DFT results

- intermediate in the gas-phase formation of CuH and BH2Cl from CuCl and BH3 via ligand exchange, on the singlet surface, new bonds made with the old ones still present: r2SCAN-D4//ωB97X-D3(BJ) (remark: not checked against measurements) enthalpy change from the free reactants at 298 K -112.7 kJ/mol
- reactant complex of the gas-phase reaction Ru(dmbd)(CO)2 + Si(NH2)(OSiH3)3 → RuH(NHSi(OSiH3)3)(dmbd)(CO)2, singlet; second reactant: a molecular model of an amino group on oxide; surface modeled: silicon oxynitride; dmbd: 2,3-dimethylbutadiene: r2SCAN-D4//ωB97X-D3(BJ) (remark: not checked against measurements) enthalpy change from the free reactants at 298 K -99.6 kJ/mol
- Nb(C2H5)F4···Zn(C2H5)F product complex formed by gas-phase ligand exchange between NbF5 and Zn(C2H5)2, S = 0: PW6B95-D3(BJ)//ωB97X-D3(BJ) (remark: not checked against measurements) enthalpy change from the free reactants at 298 K -76.1 kJ/mol
- pre-reactive complex for gas-phase ligand exchange between WO2Cl2 and AlI3 to form WO2ClI and AlClI2, S = 0: ωB97M-V//ωB97X-D3(BJ) (remark: not checked against measurements) enthalpy change from the free reactants at 298 K -100.0 kJ/mol
- reactant-complex minimum on the gas-phase potential energy surface for the protolysis WF6 + (CH3)2NNH2 → W(CH3N(CH3)NH)F5 + HF, S = 0: ωB97M-V//ωB97X-D3(BJ) (remark: not checked against measurements) enthalpy change from the free reactants at 298 K -48.8 kJ/mol
- the reactant complex of the gas-phase reaction Hf(CH3O)3Cp + Si(NH2)4 → Hf(CH3O)3(NH2) + Si(NH2)3(cyclo[CHCHCHCHCH]), singlet; second reactant: a molecular model of an amino group; surface modeled: silicon nitride: PBE0-D3(BJ)//ωB97X-D3(BJ) (remark: not checked against measurements) enthalpy change from the free reactants at 298 K -46.9 kJ/mol
- intermediate structure in the gas-phase conversion of MoCl4 and N2H4 into Mo(NH2)2Cl4 by oxidative addition, triplet PES, product bonds already made and reactant bonds still in place: PBE0-D3(BJ)//ωB97X-D3(BJ) (remark: not checked against measurements) enthalpy change from the free reactants at 298 K -105.2 kJ/mol
- post-reaction complex in the gas-phase reaction of MoCl5 with SiH(NH2)3 to give MoHCl4 and SiCl(NH2)3, doublet; second reactant: a molecular model of a hydride on nitride; surface modeled: silicon nitride: PW6B95-D3(BJ)//ωB97X-D3(BJ) (remark: not checked against measurements) enthalpy change from the free reactants at 298 K -139.2 kJ/mol
- the reactant complex of the gas-phase ligand exchange TiF4 + SiH3N(CH3)2 → Ti(N(CH3)2)F3 + SiH3F, singlet: ωB97M-V//ωB97X-D3(BJ) (remark: not checked against measurements) enthalpy change from the free reactants at 298 K -67.7 kJ/mol
- the reactant complex of the gas-phase reaction C6H5NH2 + SiF(OSiH3)3 → HF + Si(OSiH3)3(NHC6H5), singlet; second reactant: a molecular model of a fluoride; surface modeled: silica: PBE0-D3(BJ)//ωB97X-D3(BJ) (remark: not checked against measurements) enthalpy change from the free reactants at 298 K -31.7 kJ/mol
- pre-reactive complex for gas-phase ligand exchange between WOCl4 and SiH(CH3)3 to form WH(O)Cl3 and SiCl(CH3)3, S = 0: ωB97M-V//ωB97X-D3(BJ) (remark: not checked against measurements) enthalpy change from the free reactants at 298 K -37.3 kJ/mol
- the product complex of the gas-phase reaction Zr(N(CH3)2)4 + SiH(NH2)3 → ZrH(N(CH3)2)3 + Si(NH2)3(N(CH3)2), singlet; second reactant: a molecular model of a hydride on nitride; surface modeled: silicon nitride: ωB97M-V//ωB97X-D3(BJ) (remark: not checked against measurements) enthalpy change from the free reactants at 298 K -58.3 kJ/mol
- initial complex formed between CuCl and SiCl2 in the gas phase en route to the insertion product Cu(SiCl3), S = 0: PW6B95-D3(BJ)//ωB97X-D3(BJ) (remark: not checked against measurements) enthalpy change from the free reactants at 298 K -145.9 kJ/mol
- reactant complex of the gas-phase ligand exchange RhCl(CO)2 + Al(N(CH3)2)3 → Rh(N(CH3)2)(CO)2 + Al(N(CH3)2)2Cl, S = 0: PBE0-D3(BJ)//ωB97X-D3(BJ) (remark: not checked against measurements) enthalpy change from the free reactants at 298 K -161.3 kJ/mol
- exit-channel complex of the gas-phase MoBr4 + SiH3 → MoBr3 + SiH3Br abstraction, quartet state: r2SCAN-D4//ωB97X-D3(BJ) (remark: not checked against measurements) enthalpy change from the free reactants at 298 K -94.9 kJ/mol
- the product complex of the gas-phase protolysis NiCp2 + HCl → NiCpCl + CpH, triplet: ωB97M-V//ωB97X-D3(BJ) (remark: not checked against measurements) enthalpy change from the free reactants at 298 K -27.0 kJ/mol
- prereaction complex for the ligand exchange PtCl2(CO)2(g) + SiH3N(CH3)2(g) → Pt(N(CH3)2)Cl(CO)2(g) + SiH3Cl(g), S = 0: r2SCAN-D4//ωB97X-D3(BJ) (remark: not checked against measurements) enthalpy change from the free reactants at 298 K -27.4 kJ/mol
- encounter complex of W(CO)5 and SiH2Cl2 en route to the oxidative-addition product WH(SiHCl2)(CO)5 in the gas phase, S = 0: PW6B95-D3(BJ)//ωB97X-D3(BJ) (remark: not checked against measurements) enthalpy change from the free reactants at 298 K -69.7 kJ/mol
- NbHCl4···AlH2Cl product complex formed by gas-phase ligand exchange between NbCl5 and AlH3, S = 0: PBE0-D3(BJ)//ωB97X-D3(BJ) (remark: not checked against measurements) enthalpy change from the free reactants at 298 K -173.6 kJ/mol
- complex formed between WCl5 and SiH(OSiH3)3 in the gas phase before they react to yield WHCl4 and SiCl(OSiH3)3, doublet; second reactant: a molecular model of a hydride; surface modeled: silica: r2SCAN-D4//ωB97X-D3(BJ) (remark: not checked against measurements; strong spin-orbit coupling is left out) enthalpy change from the free reactants at 298 K -44.4 kJ/mol
- reactant complex of the gas-phase ligand exchange Pt(acac)2 + Al(CH3)3 → Pt(acac)(CH3) + Al(acac)(CH3)2, singlet; acac: acetylacetonate: ωB97M-V//ωB97X-D3(BJ) (remark: not checked against measurements) enthalpy change from the free reactants at 298 K -66.1 kJ/mol
- post-reactive complex in the gas-phase abstraction reaction of H atoms with GaF3 to give GaF2 and HF, total electron spin 1/2: PBE0-D3(BJ)//ωB97X-D3(BJ) (remark: not checked against measurements) enthalpy change from the free reactants at 298 K -93.2 kJ/mol
- reactant complex of the gas-phase protolysis WH2Cp2 + HCOOH → WH2(HCOO)Cp + CpH, S = 0: PW6B95-D3(BJ)//ωB97X-D3(BJ) (remark: not checked against measurements) enthalpy change from the free reactants at 298 K -38.7 kJ/mol
- gas-phase adduct of TaF5 with HCOOH preceding protonolysis to Ta(HCOO)F4 and HF, S = 0: PW6B95-D3(BJ)//ωB97X-D3(BJ) (remark: not checked against measurements) enthalpy change from the free reactants at 298 K -105.1 kJ/mol